DFT results

With TASK, we obtain for V_S + N near the interface of amorphous SiO₂ on single-layer MoS₂ (1.5 Å from interface 1, on the MoS₂ monolayer side) (remark: one site in one model; shallow levels aren't counted) an equilibrium charge state at EF = E_VBM of monolayer MoS₂ of 1 e and a most stable charge state for EF at the CBM of single-layer MoS₂ of -1 e.